Computed values

## SrZn2Al2 (I4/mmm)
DFT-PBEsol results
electron-phonon-coupling-weighted log-average phonon energy: 17.6 meV
λ × mean-squared phonon energy: 147 meV²